First-principles data

Li<sub>2</sub>PbSnO<sub>4</sub> (P-6m2) was studied in MACE-MPA-0 (machine-learned potential), where its elastic constant C<sub>44</sub> equals 35.57 GPa and its Poisson's ratio (Hill) equals 0.386.